We ran DFT-PBEsol on the (11-20) face of SrZn2In [R3m] (thickness t = 4.4 Å) and found that its work function φ is 3.7 eV.

When the (101) face of Mg3PtAu2 [P4/mmm] (thickness t = 9.1 Å) is calculated with DFT-r2SCAN, the work function φ is 3.8 eV.